tetragonal TiPbO$_3$, Ce$_{\mathrm{Ti}}$ defect by r2SCAN -> cerium Bader net charge at a total defect charge of +2 2.38 e, cerium Bader net charge at a total defect charge of 0 2.34 e, cerium Bader net charge at a total defect charge of -1 2.15 e
rhombohedral AlLaO$_3$, Ce$_{\mathrm{Al}}$ defect by r2SCAN -> cerium Bader net charge at a total defect charge of +1 2.26 e, cerium Bader net charge at a total defect charge of 0 1.99 e